## CaBi$_2$O$_6$ (Pmn2$_1$, no. 31)
r2SCAN results
energy of formation: -1.37 eV per atom

## low quartz (SiO$_2$)
r2SCAN results
energy of formation: -3.02 eV per atom
expt.: formation enthalpy = -910.7 kJ/mol, or -3.1463 eV/atom (α-quartz, 298 K)

## 3R-WSe$_2$ (R3m, no. 160)
PBE+D3(BJ) results
highest zone-centre vibration of the computed cell: 302.0 cm⁻¹

## CdI2-type HfS$_2$
GLLB-SC results
hole mass (harmonic mean over directions): 0.728 m_e

## BiSbSeTe$_2$, Si atom occupying a Sb lattice site in a sheet, sublattice concentration 1/4
PBEsol results
remark: doubtful
substitution energy: 0.92 eV

## Sn$_2$SiGe$_3$ (Cm, no. 8), (010) face, 4.3-Å-thick slab passivated with hydrogen
HSE06 results
calculated band gap: 2.43 eV

## MoCoNiSi3 (R3m), (11-20) surface, 3.8 Å film
PBE results
work function: 4.80 eV

## TaNbCN (R3m), (11-20) surface, 7.9 Å film
PBE results
surface energy: 2.70 J/m²

## Ti$_3$Co$_2$NiGeSi$_2$ (Pm, no. 6)
MACE-MPA-0 (machine-learned potential) results
volume: 13.3 Å³ per atom

## AuSb$_2$GaTe$_5$ (P3m1, no. 156), neutral Te-site vacancy (site 4 of 5), 36-atom cell, μ$_i$ = μ$_i$(pure element)
r2SCAN+rVV10 results
remark: doubtful: it includes the strain energy of another functional's geometry
defect formation energy: 1.62 eV

## AlGa$_3$Sb$_4$ (P$\bar{4}$3m, no. 215)
PET-OMAD-S (machine-learned potential) results
shear modulus (Hill average): 27.00 GPa
Young's modulus (Hill average): 68.28 GPa
energy of mixing from GaSb and AlSb in the F-43m structure: 2.857 meV/atom
Poisson's ratio (Hill average): 0.265
Vickers hardness (empirical estimate): 4.076 GPa
longitudinal speed of sound in a polycrystal: 4.014 km/s

## NaBiO$_3$ (R$\bar{3}$c, no. 167)
PBEsol results
energy of formation: -1.15 eV per atom

## CdS (I$\bar{4}$m2, no. 119), neutral S self-interstitial, biaxially strained by -0.5% in the (001) plane, cell of 32 atoms
PBE results
largest shift of a host atom: 1.094 Å

## BN (P$\bar{6}$m2, no. 187), isolated sheet, N = 2 layers
HSE06@PBE results
remark: doubtful
electron affinity: 0.96 eV
expt.: BN (cubic, F-43m): electron affinity = -0.3 eV

## CuSnO$_2$ (P4mm, no. 99), isolated sheet, N = 4 layers
PBE+U+D3(BJ) results
remark: doubtful
density of states within about 0.2 eV of the Fermi level: 0.397 states/eV per atom

## InAl$_4$GaN$_6$ (Pm, no. 6)
PET-MAD-S 1.6 (machine-learned potential) results
longitudinal speed of sound in a polycrystal: 8.611 km/s
transverse speed of sound in a polycrystal: 4.920 km/s
elastic Debye temperature: 723.7 K

## ZrMoN2 (P-6m2)
PBEsol results
bulk modulus: 301 GPa

## SrBr2 (Pnma), (100) surface, 17.3 Å film
HSE06@PBE results
electron affinity: 2.08 eV

## LiO$_4$Br, S atom occupying a Br lattice site in a sheet, sublattice concentration 1/4
PBE results
electron affinity: 7.95 eV

## SnSSe (I4$_1$md, no. 109), (110) face, 10.6 Å thin film
PBEsol results
surface energy: 0.34 J/m²

## W$_3$Ti$_5$Si$_6$Ge$_2$ (Pmm2, no. 25)
r2SCAN results
density of states within about 0.4 eV of the Fermi level: 0.449 states/eV per atom

## SnSi4C5 (Cm), neutral C vacancy (site 1 of 5), 30-atom cell
r2SCAN results
largest spin moment on one atom: 0.175 μB

## ZrTi$_2$N$_3$ (P$\bar{3}$m1, no. 164)
SevenNet-0 (machine-learned potential) results
volume: 10.5 Å³ per atom

## CoPd (Pmmn, no. 59), (100) face, 9.2 Å thin film
PBEsol results
surface energy: 2.11 J/m²